crystal	space group	method	Hill shear modulus [GPa]	E_VRH [GPa]	C11 [GPa]	C12 [GPa]	C13 [GPa]	C33 [GPa]
ScAgGa	P-62m	PET-OMat-S (machine-learned potential)	39.68	102.7	142.3	55.18	66.90	93.98